formula  symmetry  case  method  cell volume per atom [Å³/atom]
Hf8Zr2NiSb5 (hafnium zirconium nickel antimonide)  I422  -  r2SCAN  20.8
In12Al4O24F  R-3  no spin  r2SCAN+rVV10  11.6
Sr23ScSn4O32 (strontium scandium tin oxide)  Cmmm  -  r2SCANh  17.1
MgPt5Ge (magnesium platinum germanide)  P4/mmm  -  r2SCAN  15.8